First-principles data

Q: What does r2SCAN+rVV10 give for a surface O atom (bonded to Si, and to Si of the adsorbate; 0.4 Å below the adsorbate-free surface's top heavy atom) beside the adsorbed product of the step O-Si(OEt)3* + H2O → O-Si(OH)(OEt)2* + EtOH (earlier: Si(OEt)4 binds at O-H and loses OEt as EtOH) on hydroxylated α-cristobalite SiO2(101) (single silanols, 4.9 OH/nm²) (adsorbed at a surface density of 0.61 × 10¹⁴ per cm²) (remark: the product may have lower forms)?
A: The internuclear distance of the oxygen-silicon bond is 1.61 Å and the bond length between surface O and adsorbate Si is 1.62 Å.